r²SCAN gives cubic F6MgNb a net magnetization of 0.00 μB/atom.
r²SCAN gives orthorhombic Al3Co2La (space group #63) a net magnetization of 0.00 μB/atom.
r²SCAN predicts that tetragonal TaTe8U (space group #124) (remark: the magnetic order is undecided) has a net magnetization of 0.00 μB/atom.
HSE06 gives Rb2FeVO5 (space group P21) a net magnetization of 0.00 μB/atom.
r2SCAN+rVV10 gives monoclinic Cu3KTe2 (space group #12) a net magnetization of 0.00 μB/atom.
r²SCAN predicts that trigonal As2CsNa5 (space group #156) has a net magnetization of 0.00 μB/atom.
r2SCAN+rVV10 gives triclinic Cl6FeSbTl (space group #2) (remark: the magnetic order is undecided) a net magnetization of 0.44 μB/atom.
r²SCAN gives ScNiInAl4 (space group P4/mmm) a net magnetization of 0.00 μB/atom.